First-principles data

With ωB97M-V/SMD//B3LYP-D4, we obtain for Si–H bond cleavage by H2O in the Si(GeH3)(SiH3)(OH)–H cluster model of SiGe in aqueous solution (pure water, 3 explicit water molecules added, direct reaction, no adduct formed) (remark: this method missed its lab check) a ΔG‡(25 °C, largest rise from reactants or any earlier minimum) of 108.3 kJ/mol and a decadic logarithm of the Eyring–Polanyi rate per bond in s⁻¹ at 25 °C in neat water of -6.2.
Calculations on an H atom (of a hydroxyl; nearest O at 0.968 and 2.02 Å; its O has Ga at 1.87 Å (which has 4 O), Zn at 2.01 Å (5 O)) at interstitial H (charge -1; as a hydroxyl; nearest metals Ga at 2.4 Å, Zn at 2.5 Å, Ga at 2.6 Å, Zn at 2.6 Å and Zn at 3.0 Å) in amorphous InGaZnO4 of low density (5.24 g/cm³) with r²SCAN (remark: such values missed their lab check, which had only other elements; a learned potential made the glass; metals trap two of the electrons, and in HSE06 such forms are almost never as stable as charge +1; includes a lasting rearrangement of the glass) yield a C_Q(²H) of 0.280 MHz and an asymmetry parameter η of the electric field gradient tensor of 0.06.
Calculations on a C atom (bonded to 3 H and C; one of 2 alike) of gaseous isopropylamine (iPrNH2) (isolated molecule) with PBEsol ΔSCF on r2SCAN+rVV10 geometries yield a C 1s BE (vs. E_vac, one-point calibration to experiment) of 290.48 eV and a C 1s binding energy shift relative to C bonded to 4 H in gas-phase CH4 of -0.36 eV.
Calculations on wurtzite-structure Ga0.75Sc0.25N with 16.7% of its cation sites occupied by Y (fully relaxed Ga28Sc12Y8N48 supercell, one special quasi-random structure) with HSE06 on r2SCAN+rVV10 geometries (remark: this method missed its lab check) yield a theoretical E_gap (counting any defect levels) of 3.37 eV.
Calculations on the Ta-decorated Σ9 (221)[1-10] symmetric tilt grain boundary in bcc Mo (1.12 at/nm² of solute) with r²SCAN (remark: this method missed its lab check) yield a lowest segregation energy E_seg,min with respect to the most stable solute site in bulk Mo (negative if bound) of -0.37 eV.
With r2SCAN + Boltzmann transport with a constant mean free path, we obtain for CaCu4Al8 in I4/mmm (r2SCAN structure) (remark: not checked against measurements) an orbital MR (B ⊥ I, Bλ = 100 T nm, three-axis average) of 3.6 %, an orbital MR (B ⊥ I, Bλ = 1000 T nm, three-axis average) of 87 %, an orbital LMR at B × MFP = 100 T nm (mean of three axes) of 1.3 % and an orbital LMR at B × MFP = 1000 T nm (mean of three axes) of 17 %.
With r²SCAN, we obtain for an O atom (bonded to 2 In and 2 Zn; 3.08 Å from the defect) at interstitial H (charge +1; as a hydroxyl; nearest metals Zn at 2.4 Å, Zn at 2.6 Å, In at 2.7 Å, In at 2.9 Å and Zn at 3.0 Å) in amorphous In-Ga-Zn oxide (In:Ga:Zn = 5:1:6) (remark: such values missed their lab check; a learned potential made the glass) a ¹⁷O QCC (C_Q) of -0.25 MHz and an asymmetry parameter η of the electric field gradient tensor of 0.40.
With PBE0-D3(BJ) on r2SCAN+rVV10 geometries, we obtain for the reaction P-O + NH3 → P-NH2 + H-O of one molecule with one P-O bond in P-doped silica glass (PSG, atomic P/Si = 1/8, Si32P4O74 supercell) (one 1.58 Å bond screened for low product energy, nearest neighbours 4 O for the attacked P and 1 P plus 1 Si for the leaving O, whose bond angle is 147°) (remark: the glass is a bond-switching model) a theoretical zone-centre energy gap of the cell prior to the molecule's arrival of 7.85 eV, a theoretical Eg(Γ) of the cell in the reactant complex of 7.82 eV and a theoretical band gap Eg of the simulation cell (Γ point, product) of 7.75 eV.
With HSE06 (relaxed in HSE06) + transition-state theory with r2SCAN prefactors, we obtain for an O vacancy in amorphous Ga-Zn oxide (Ga:Zn = 1:2) (remark: a learned potential made the glass; not checked against measurements) a standard deviation over samples of the activation energy of the defect's diffusivity at charge +2, 100 to 400 °C of 0.31 eV.
Calculations on the reaction BuSH → SBu* + H* (by S-H scission; BuSH = butanethiol) on bare Pt(111) (1.07 nm² cell, gas at 10 Pa) with transition-state theory on optB88-vdW//r2SCAN+rVV10 (remark: r2SCAN+rVV10 missed its lab check on sticking probabilities; its electronic state is in doubt) yield a common logarithm of the net per-site reaction rate in s⁻¹ at 150 °C, competition from other reactions ignored of 4.4, a common logarithm of the net per-site reaction rate in s⁻¹ at 250 °C, competition from other reactions ignored of 4.4, a common logarithm of the net per-site reaction rate in s⁻¹ at 350 °C, competition from other reactions ignored of 4.3 and a common logarithm of the net per-site reaction rate in s⁻¹ at 450 °C, competition from other reactions ignored of 4.3.
Calculations on aluminum–rhenium divacancy in orthorhombic Al6Re in Cmcm, #63 with PBEsol + transition-state theory with r2SCAN vibrations (remark: the same calculation in r2SCAN missed its lab check on diffusion in compounds; a lower path may exist; may depend on the cell's size) yield a lg D of the migrating defect in the [001] direction (c axis), D in cm² s⁻¹, 300 °C of -25.8.
Calculations on Ca-doped polar orthorhombic ZrO2 (Pca2₁) with Ca on 3.12% of cation sites and charge-compensating vacancies on 1.56% of O sites (coherently strained (111) film, 0% biaxial, disorder represented by one Zr31CaO63 quasirandom cell, single ferroelectric domain, 1-axis long, 3-axis parallel to the fluorite-referenced polarization) with r²SCAN (remark: not checked against measurements) yield a C44 of 81 GPa, a C55 of 75 GPa and a C66 of 109 GPa.
Calculations on a Ga atom (bonded to 5 O; to 4 O without the defect; 3.46 Å from the defect) at an O vacancy (charge +2; the missing O was bonded to 3 In; nearest metals In at 1.9 Å, In at 2.3 Å, In at 2.4 Å, In at 3.1 Å and Ga at 3.2 Å) in amorphous In-Ga oxide (In:Ga = 1:1) with HSE06 on r2SCAN geometries (remark: such values missed their lab check; a learned potential made the glass; the sign means little, as η is near 1) yield a C_Q(⁷¹Ga) of 22.4 MHz.
Calculations on a Sn_Zr center in monoclinic ZrO2 in P21/c, #14 (lowest formation energy configuration for each q) with HSE06 (remark: not checked against measurements) yield a formation energy change ΔE_form of the defect in charge state 0 for a -1.5% hydrostatic change in cell volume of -4 meV, a formation energy change ΔE_form of the defect in charge state 0 for a +1.5% hydrostatic change in cell volume of 0 meV, a change in defect formation energy at -2% biaxial strain in the (001) plane for charge state 0 of -99 meV, a change in defect formation energy at +2% biaxial strain in the (001) plane for charge state 0 of 66 meV, a formation energy change ΔE_form of the defect in charge state 0 (uniaxial stress ∥ [100], -1% strain) of -4 meV and a formation energy change ΔE_form of the defect in charge state 0 (uniaxial stress ∥ [100], +1% strain) of 5 meV.
With B2GP-PLYP-D3(BJ)//ωB97X-D3(BJ), we obtain for gaseous CF3COMe (name: 1,1,1-trifluoroacetone) an IE_v of 11.00 eV, an adiabatic ionization potential of 10.49 eV and an adiabatic electron affinity EA_ad of 0.15 eV.
Calculations on cubic Al in Fm-3m, #225 (uniaxial tension along [100] superimposed on a constant hydrostatic pressure of 4 GPa, other stress components relaxed, stress and strain relative to the hydrostatic state) with r²SCAN (remark: past the first instability in r2SCAN) yield a shortest interatomic distance d(Al–Al) at the highest stress for pairs that were neighbours before straining of 2.65 Å and a length of the longest original Al–Al bond at the stress maximum of 3.25 Å.
Calculations on the gas-phase dissociation NF2Cl⁺ → NF2 + Cl⁺ with ωB97M-V//ωB97X-D3(BJ) (remark: not checked against measurements) yield a 0 K dissociation energy of 3.32 eV.
Calculations on a pair of neutral Kr and I atoms in vacuum (lowest state found, impact parameter b = 0, vs. Ecm) with scalar-relativistic r2SCAN (remark: not checked against measurements) yield a distance of closest approach at 1 eV of 2.571 Å, a distance of closest approach at 3 eV of 2.279 Å, a distance of closest approach at 10 eV of 1.926 Å, a distance of closest approach at 30 eV of 1.590 Å, a distance of closest approach at 100 eV of 1.245 Å and a distance of closest approach at 300 eV of 0.951 Å.
Calculations on gaseous AlMe2(OAc) (name: (acetato)dimethylaluminium) with ωB97M-V//ωB97X-D3(BJ) yield a carbon 2p content of the orbital vacated by vertical electron removal of 78 %, an aluminum 3p content of the orbital vacated by vertical electron removal of 8 %, a hydrogen 1s content of the orbital vacated by vertical electron removal of 6 %, a carbon 2s content of the orbital vacated by vertical electron removal of 4 % and a r_rms of the orbital vacated on vertical ionisation of 1.9 Å.
With r2SCAN+rVV10//rev-vdW-DF2, we obtain for the elementary step H2O* + F* → HF* + OH* on Cu(111) (remark: not checked against measurements) a reaction energy E_rxn, non-interacting separate adsorbates of 0.34 eV.
Calculations on a Zn atom (bonded to 4 O; 2.51 Å from the defect) (the higher in coupling of 2 such) at interstitial H (charge -1; as a hydroxyl; nearest metals Zn at 2.5 Å, Zn at 2.5 Å, Zn at 2.6 Å, Zn at 2.6 Å and Zn at 3.1 Å) in amorphous Ga-Zn oxide (Ga:Zn = 1:5) with r²SCAN (remark: such values missed their lab check; a learned potential made the glass; metals trap two of the electrons, and in HSE06 such forms are almost never as stable as charge +1; includes a lasting rearrangement of the glass; the sign means little, as η is near 1) yield a ⁶⁷Zn quadrupole coupling constant (C_Q) of 26.0 MHz and an asymmetry parameter η of the electric field gradient tensor of 0.90.
With HSE06 on r2SCAN+rVV10 geometries, we obtain for polar orthorhombic (space group No. 29) HfO2 co-substituted with Al (12.5% of cation sites) and Ce (6.25% of cation sites) plus compensating O-site vacancies (3.12% of O sites) (fully relaxed, one Hf26Al4Ce2O62 SQS, uniform switching through the tetragonal P4_2/nmc structure) (remark: not checked against measurements; the tetragonal structure is distorted; the reversed state isn't stable) a barrier to the t-phase of 12.8 meV per formula unit.
With r²SCAN, we obtain for an O atom (bonded to 3 Ga; 3.86 Å from the defect) at interstitial H (charge -1; as H on metal; nearest metals In at 1.8 Å, Zn at 2.2 Å, Zn at 2.9 Å, Zn at 2.9 Å and Ga at 3.1 Å) in amorphous In-Ga-Zn oxide (In:Ga:Zn = 1:3:2) (remark: such values missed their lab check; a learned potential made the glass; usually not the lowest form at this charge; includes a lasting rearrangement of the glass) a ¹⁷O QCC (C_Q) of 4.78 MHz and an asymmetry parameter η of the electric field gradient tensor of 0.09.
With rev-vdW-DF2//r2SCAN+rVV10, we obtain for the reaction O-H* + SiMe3(NMe2) → O-SiMe3* + HNMe2 (SiMe3(NMe2) = (dimethylamino)trimethylsilane) on hydroxylated (-111) surface of monoclinic HfO2 with terminal and bridging OH coverages of 2.3 and 2.3 nm⁻², respectively (simulation cell cross-section 1.31 nm²) (remark: r2SCAN+rVV10 missed its lab check on barriers; the adsorbed and transition states count from slightly different forms of the surface; the reference surface relaxed to a lower form) an activation barrier from the adsorbed state of 0.79 eV.